First-principles data

Calculations on the (001) surface of scheelite-type LuVO4 (I41/a) (11.0 Å film) with DFT-PBE yield an ionization energy of 7.4 eV.